DFT results

r2SCAN run on orthorhombic ZrTaAs (Pnma) finished: interband contribution to ε2 at 3 eV = 15, interband contribution to ε2 at 5 eV = 12